Simulation summary

1. interstitial O near the a-Al<sub>2</sub>O<sub>3</sub>/a-SiO<sub>2</sub> interface, layer: amorphous Al<sub>2</sub>O<sub>3</sub>, distance from interface 1: 4.7 Å, bonded atoms: 2 Al + 1 O (charge +1), 3 Al (charge -2): HSE06 (remark: one site in one model; the defect moves or rebonds away from this site; its depth differs with its charge) total spin magnetisation in charge state -2 0.00 μ_B, minimum bond length at the O atom (O–Al bond), charge state -2 1.811 Å, net atomic charge on the O atom from IAO population analysis, charge state -2 -0.91 e
2. amorphous mixed oxide of indium, gallium and zinc in the atomic proportions 5:1:6, O atom (bonded to 1 In, 1 Ga and 2 Zn; 2.96 Å from the defect) at interstitial H (charge +1; as a hydroxyl; nearest metals In at 2.4 Å, Zn at 2.5 Å, In at 2.6 Å, In at 2.7 Å and In at 3.0 Å): r2SCAN (remark: such values missed their lab check; a learned potential made the glass) C_Q(¹⁷O) -1.98 MHz, quadrupole asymmetry parameter η 0.30
3. anatase (titanium(IV) oxide), nearest-neighbor F<sub>O</sub>–Al<sub>Ti</sub> pair, charge +1, spin 1/2, about C1 symmetry, nucleus: Al with 5 O at 1.84 to 1.94 Å and 1 F at 1.90 Å, part of the defect, 1.94 Å from the atom with the most spin: r²SCAN on HSE06 geometries (remark: a lower, rearranged state exists) N↑ − N↓ in the atom's Voronoi cell -0.006 electrons
4. β-Ga2O3 in C2/m, Ca on Ga's site next to a vacancy of O, charge 0, spin 1/2, on the O site with 3 Ga at a mean 1.91 Å and the Ga site with 6 O at a mean 2.00 Å, about C1 symmetry, nucleus: O with 3 Ga at 1.83 to 1.95 Å, 1.83 Å from the atom with the most spin: DD-PBE0 on HSE06 geometries (remark: this charge is never the stable one) a<sub>iso</sub>(¹⁷O) -49.7 MHz, ¹⁷O anisotropic HFCC A<sub>aniso</sub> (A∥ = A<sub>iso</sub> + 2A_aniso) -10.9 MHz, electric quadrupole interaction constant eQV_zz/h of O-17 6.69 MHz, N↑ − N↓ in the atom's Voronoi cell 0.066 electrons
5. amorphous mixed oxide of indium, gallium and zinc in the atomic proportions 4:2:3, O atom (bonded to 3 In and 1 Ga; 3.38 Å from the defect) at an O vacancy holding one H (charge -1; as H on metal; the missing O was bonded to 1 In, 1 Ga and 2 Zn; nearest metals Zn at 1.6 Å, Ga at 1.7 Å, Zn at 2.0 Å, In at 2.6 Å and Zn at 3.2 Å): r2SCAN (remark: such values missed their lab check; a learned potential made the glass; it may ionize in a larger cell; metals trap two of the electrons, and in HSE06 such forms are almost never as stable as charge +1) C_Q(¹⁷O) 1.84 MHz, quadrupole asymmetry parameter η 0.89
6. adsorbate-free m-ZrO<sub>2</sub>(-111), ligand transfer O* + COF2 → O-COF* + F*, which hands F to a top Zr atom (originally bonded to 6 O), 1.33 nm^2 surface supercell: transition-state theory on HSE06-D3(BJ)//r²SCAN+rVV10 (remark: not checked against measurements; a higher saddle may lie on the way; a lower path may exist; the ligand ends on another atom; the saddle covers only a later part of the step) log10 k<sub>ads</sub>→TS (s⁻¹) at 150 °C, adsorbed state as reactant 9.2, log10 k<sub>ads</sub>→TS (s⁻¹) at 250 °C, adsorbed state as reactant 9.7, log10 k<sub>ads</sub>→TS (s⁻¹) at 350 °C, adsorbed state as reactant 10.1
7. BN in F-43m, C on B's site next to a vacancy of B, charge -1, Cs symmetry, atom: the defect's C, with 4 N as neighbours: r2SCAN highest single-atom vibrational wavenumber with all other atoms frozen 1034 cm⁻¹, ν̃_E (intermediate-stiffness axis, all other atoms fixed) 922 cm⁻¹, lowest vibrational wavenumber from the single-atom partial Hessian (all other atoms frozen) 823 cm⁻¹
8. HCOOH* dissociation to COOH* and H* on the Ir(111) surface at a Cp precoverage of 1.9 nm⁻², cell cross-section 1.61 nm^2: r²SCAN+rVV10//rev-vdW-DF2 (remark: not checked against measurements; the layer has a lower arrangement that the search missed) reaction energy with each species adsorbed separately -1.03 eV
9. yttrium aluminum nitride (YAl<sub>3</sub>N<sub>4</sub>) in Cm, No. 8, O<sub>i</sub> defect, ordered phase of the alloy, optimal growth conditions for incorporation, O chemical potential -4.53 eV relative to its elemental reference: r²SCAN with HSE06 band edges (remark: a lower state may be missing; not converged with the cell's size; the host itself is unstable; the chemical potentials are unsure; not checked against measurements) defect formation energy at the valence band maximum (q = +2) 1.99 eV, defect formation energy at the valence band maximum (q = +1) 2.82 eV
10. SiO<sub>2</sub>(101) (α-cristobalite, 4.9 single silanols/nm²), band of the bend of OH bonded to Si (mixed with the Si-O stretch of OH bonded to Si; motion of the slab's own bonds; the lower in wavenumber of 2 such; one mode per cell) at the reacting site after the step O-SiMe3* + Sn(NMe2)4 → O-Sn(NMe2)3* + SiMe3(NMe2) (earlier: SiMe3(NMe2) binds at O-H and loses NMe2 as HNMe2), supercell cross-section 1.6 nm²: rev-vdW-DF2 (remark: not checked against measurements; the product may have lower forms) out-of-plane IR intensity per cell 11 km/mol
11. gaseous HfBr(NMe2)3, name: bromotris(dimethylamido)hafnium: binary-encounter-Bethe (BEB) theory on G0W0 levels//ωB97X-D3(BJ) (remark: not checked against measurements) total electron impact ionisation cross-section at 70 eV 35.3 Å², total electron impact ionisation cross-section at 100 eV 34.0 Å², total electron impact ionisation cross-section at 200 eV 26.6 Å², total electron impact ionisation cross-section at 500 eV 15.4 Å², total electron impact ionisation cross-section at 1000 eV 9.31 Å²
12. isolated W adatom on Ru(0001) with 25% Pd in the top layer: RPBE (remark: not checked against measurements; the added element's arrangement is assumed) lowest hopping diffusion barrier 1.659 eV
13. Ge(100)-(2×1) with coadsorbed OH and H (one pair per dimer, all OH along one edge of the dimer row), band of the O-H stretch of weakly hydrogen-bonded OH bonded to Ge and Hf (one mode per cell) at the reacting site after the step O-H* + HfCl4 → O-HfCl3* + HCl, supercell cross-section 1.3 nm²: r²SCAN+rVV10 (remark: the product may have lower forms) average bond length for the stretching mode 0.972 Å, bond-projected interatomic force constant in Cartesian coordinates 44.9 eV/Å², H···Cl H-bond distance 2.42 Å
14. a-InGaO (In:Ga = 2:1), O atom (bonded to 3 In and 1 Ga; to 2 In and 1 Ga without the defect; 3.25 Å from the defect) at an O vacancy holding one H (charge -1; as H on metal; the missing O was bonded to 2 In and 1 Ga; nearest metals Ga at 1.6 Å, In at 1.9 Å, In at 2.4 Å, In at 3.1 Å and Ga at 3.1 Å): r2SCAN (remark: such values missed their lab check; a learned potential made the glass; metals trap two of the electrons, and in HSE06 such forms are almost never as stable as charge +1) C_Q(¹⁷O) 2.94 MHz, quadrupole asymmetry parameter η 0.18
15. Ni (nickel) in Fm-3m, No. 225, densely packed, square-faceted A step on the (111) facet, single-layer height, without reconstruction: PBEsol (remark: the same calculation in r2SCAN+rVV10 missed its lab check) step energy ratio β/β_B (per unit length, B = close-packed step with a triangular microfacet) 1.07, formation energy per unit step length extrapolated to the non-interacting step limit from terrace widths between 5.7 and 12.0 Å 180.3 meV/Å
16. Pd<sub>2</sub>Si (dipalladium silicide) in P-62m, No. 189, Mo diffusion via vacancies, substitutional on the Pd site, paired with V_Pd: optB86b-vdW on r²SCAN geometries (remark: the same calculation in r2SCAN missed its lab check) diffusion activation energy at constant vacancy concentration 1.26 eV
17. gas-phase dissociative ionization e⁻ + Fe(C2Me2)(CO)4 → Fe(CO)4⁺ + MeC≡CMe + 2 e⁻, C2Me2: 2-butyne: r²SCAN-D4//ωB97X-D3(BJ) (remark: not checked against measurements; the double hybrid and the other functionals disagree; a ground state's spin is unsure) 0 K thermochemical threshold energy 9.02 eV
18. SiH2OCH3 adsorbed on Si-terminated HfSi(210) (axes b < c < a): rev-vdW-DF2 shortest adsorbate-to-substrate O–Hf bond distance 2.25 Å, shortest Si_ads–Si_surf distance 2.33 Å, shortest adsorbate-to-substrate Si–Hf bond distance 2.78 Å, shortest adsorbate-to-substrate H–Hf bond distance 2.09 Å, length of the C–H bond in the adsorbed state 1.10 Å, length of the C–O bond in the adsorbed state 1.45 Å
19. GaAs in F-43m, Ge on As's site at the Ga core of the perfect 60° dislocation, Burgers vector 1/2⟨110⟩, line along ⟨110⟩, glide plane (111), core structure: glide set, with a 5/7 ring and a single period, one defect per 16.0 Å of line: r2SCAN (remark: this method missed its lab check in Si; includes the potential of a charged line, which depends on the cell) dislocation binding energy of the defect with charge -1, positive if attractive 0.48 eV
20. polar o-Hf<sub>0.75</sub>Zr<sub>0.25</sub>O<sub>2</sub> with 3.12% of the cations replaced by Si, relaxed lattice parameters and positions (zero stress), one Hf<sub>23</sub>Zr<sub>8</sub>SiO<sub>64</sub> SQS, no configurational averaging: r²SCAN+rVV10 average clamped static dielectric constant 23.4, static dielectric tensor component ε<sub>11</sub> at fixed strain, with 1 along the long axis a 20.0, κ along b (static, fixed strain) 26.4, static k value along the polar c axis at fixed strain 23.8
21. h-BN-like ZnO with 8.33% Be substitution on the cation sublattice, layers constrained to be planar, ε<sub>xx</sub> = ε<sub>yy</sub> = +3% referred to the wurtzite phase's (0001) plane, one SQS realization, Zn<sub>44</sub>Be<sub>4</sub>O<sub>48</sub>: r2SCAN (remark: not checked against measurements) a 3.284 Å, unit-cell parameter c 4.693 Å
22. CH<sub>3</sub>CH(CH<sub>3</sub>)CH<sub>3</sub>* on Al/Ru-terminated RuAl(110): rev-vdW-DF2 adsorption-induced change in zero-point energy -0.03 eV, q<sub>Bader</sub>(ads) -0.01 e, work function change upon adsorption at one adsorbate per 1.01 nm² -0.41 eV, harmonic ν<sub>max</sub> of the adsorbate 2993 cm⁻¹
23. amorphous mixed oxide of indium, gallium and zinc in the atomic proportions 3:2:1, In atom (bonded to 6 O at 2.12 to 2.30 Å), defect-free, melt-quenched sample 7: LAK on r²SCAN geometries (remark: such values missed their lab check, which had only other elements; a learned potential made the glass) C_Q(¹¹⁵In) 167 MHz
24. 4H-carborundum, nearest-neighbor Mg<sub>Si</sub>–Mg<sub>Si</sub> pair, most stable geometry for each charge state: HSE06 (remark: the spin is unsure; not checked against measurements) CTL (0/-1) referenced to the valence band edge, cell volume changed hydrostatically by -1.5% 0.696 eV, CTL (0/-1) referenced to the valence band edge, cell volume changed hydrostatically by +1.5% 0.687 eV, (0/-1) charge transition level above the VBM at -2% biaxial strain in the (001) plane 0.590 eV, (0/-1) charge transition level above the VBM at +2% biaxial strain in the (001) plane 0.629 eV, Fermi level above E<sub>V</sub> at which the stable charge state changes between 0 and -1, for the lowest-energy defect orientation at -1% strain under uniaxial stress along [100] 0.611 eV, Fermi level above E<sub>V</sub> at which the stable charge state changes between 0 and -1, for the lowest-energy defect orientation at +1% strain under uniaxial stress along [100] 0.667 eV